Computed values

thermal ALD of Ru on Ru(0001) from Ru(chd)(CO)3, then HCOOH, doses: 10 Pa for 2 s then 100 Pa for 10 s, with 5 s purges, chd: 1,3-cyclohexadiene
functional: a mean-field microkinetic model on optB88-vdW//rev-vdW-DF2 (worse than guessing on published processes)
remark: this model missed its lab check; the model has no sink for the precursor's carbon, so any that stays limits growth; unlimited, CVD-like growth from an endless supply of gas, with solid C favoured
net Ru growth per cycle (300 °C): 31000 atoms/nm²